DFT results

According to r²SCAN+rVV10, Na6GeI8 (space group Fm-3m, #225) has a field gradient Vzz (Na) of 0.081 ×10²¹ V/m², a field gradient's asymmetry (Na) of 0.62, a quadrupole coupling size (Na) of 0.204 MHz, a highest NQR line (Na) of 0.108 MHz and a field gradient Vzz (Ge) of 0.00 ×10²¹ V/m². At the r2SCAN level, NaEuGa4 (space group P-6m2) shows a theoretical band gap of 0.0 eV. According to r²SCAN+U, CsYPuI6 (space group P312, #149) has a nearest neighbours (Y–I) of 3.05 Å, a nearest neighbours (Pu–I) of 3.23 Å and a nearest neighbours (Cs–I) of 3.87 Å. At the r2SCAN level, Ag6AuZn5 (space group Immm) shows an absorption of a small sphere in water (400 to 700 nm) of 20 μm²/μm³ and an absorption of a small sphere in water (700 to 1350 nm) of 0.87 μm²/μm³. At the r2SCAN level, Ni4GaAl3 (space group R3) shows an interband ε2 (3 eV) of 14 and an interband ε2 (5 eV) of 10. At the r2SCAN level, La8Co2N (space group C2/m, #12) shows an elastic constant (C44) of 8.0 GPa, an elastic constant (C55) of 17.5 GPa, an elastic constant (C66) of 10.4 GPa, an elastic constant (C15) of -9.1 GPa, an elastic constant (C25) of -7.0 GPa and an elastic constant (C35) of -3.5 GPa. According to r²SCAN+U+rVV10, Na2NiBr4 (space group Cmmm) has a volume of 27 Å³ per atom. At the r2SCAN level, Ca2Ni2Ga (space group Immm, #71) shows a shear modulus of 31.4 GPa, a Young's modulus of 80.1 GPa, a Poisson ratio of 0.28, a density of 4.60 g/cm³, a hydrostatic bulk modulus of 57.8 GPa and a universal anisotropy index of 0.45. According to r2SCAN, EuMoO4 (space group I41/a) has an electrons per atom (filled shells, O 2p) of 4.7 and a band centre from the Fermi level (filled shells, O 2p) of -5.64 eV. According to r2SCAN, Ru-99 Mossbauer data on Sr2RuAgN (space group P4/mmm, #123) has an isomer shift against Ru metal (Ru) of 0.04 mm/s, a quadrupole coupling (Ru) of -1.65 mm/s, a field gradient Vzz (Ru) of -21.2 ×10²¹ V/m² and a field gradient's asymmetry (Ru) of 0.00. At the r²SCAN shifted to the HSE06 gap level, scheelite-type SmAsO4 shows a refractive index at 589 nm (across c) of 1.90 and a refractive index at 589 nm (along c) of 1.88. At the r2SCAN level, Ni4Zn3Ga2 (space group C2/m, #12) shows a states at the Fermi level per eV per atom of its element (Ni 3d) of 0.45, a states at the Fermi level per eV per atom of its element (Zn 3d) of 0.010, a states at the Fermi level per eV per atom of its element (Ga 4s) of 0.046 and a states at the Fermi level per eV per atom of its element (Ga 4p) of 0.35. At the r2SCAN level, Co2VGe (space group P6_3/mmc, #194) shows a quadrupole coupling size (V) of 4.59 MHz, a highest NQR line (V) of 0.977 MHz, a field gradient Vzz (Ge) of 11.9 ×10²¹ V/m², a field gradient's asymmetry (Ge) of 0.07, a quadrupole coupling size (Ge) of 56.6 MHz and a highest NQR line (Ge) of 9.43 MHz. According to r²SCAN+rVV10, Ba2AtBrF2 (space group P4mm, #99) has a theoretical least direct gap of 4.48 eV, a theoretical band gap with spin-orbit coupling of 3.67 eV and a theoretical least direct gap with spin-orbit coupling of 3.67 eV. According to r²SCAN+U, Mn2O3Br (space group Pnma, #62) has a formation energy of -1.5 eV per atom. At the r2SCAN level, Sr2PdPtGa4 (space group Amm2) shows an interband ε2 (3 eV) of 8.6 and an interband ε2 (5 eV) of 4.6.